First-principles data

a-In–Ga–Zn–O with cation ratio In:Ga:Zn = 10:1:1, In atom (bonded to 5 O; 2.83 Å from the defect) at an O vacancy holding one H (charge -1; as H on metal; the missing O was bonded to 2 In and 1 Ga; nearest metals Ga at 2.0 Å, In at 2.7 Å, In at 3.0 Å, In at 3.1 Å and In at 3.4 Å) by r2SCAN (remark: such values missed their lab check, which had only other elements; a learned potential made the glass; it may ionize in a larger cell; metals trap two of the electrons, and in HSE06 such forms are almost never as stable as charge +1; includes a lasting rearrangement of the glass) -> C_Q(¹¹⁵In) -183 MHz, asymmetry ηQ of the quadrupole coupling tensor 0.80
amorphous In-Ga-Zn oxide (In:Ga:Zn = 2:1:3), O atom (bonded to 3 In and 1 Ga; 3.67 Å from the defect) at an O vacancy holding one H (charge -1; as H on metal; the missing O was bonded to 1 In and 2 Zn; nearest metals Zn at 1.9 Å, Zn at 2.2 Å, In at 2.4 Å, In at 2.8 Å and Zn at 3.1 Å) by r2SCAN (remark: such values missed their lab check; a learned potential made the glass; it may ionize in a larger cell; metals trap two of the electrons, and in HSE06 such forms are almost never as stable as charge +1) -> ¹⁷O C_Q -2.82 MHz, asymmetry ηQ of the quadrupole coupling tensor 0.39